DFT results

r2SCAN run on Sc2MgAu3 (P4/mmm) finished: absorption cross section per particle volume (C_abs/V) for a small sphere immersed in water, 400 to 700 nm = 28 μm²/μm³, absorption cross section per particle volume (C_abs/V) for a small sphere immersed in water, 700 to 1350 nm = 5.4 μm²/μm³